formula, space group, system, method, remark, DOS near E_F (about ±0.2 eV) [states/eV per atom]
NiPdSi2, "Pmn21, no. 31", +1% uniaxial strain parallel to [001], DFT-PBE, "doubtful: the average over energy may be far from the value at the Fermi level itself, and can even change the other way", 0.299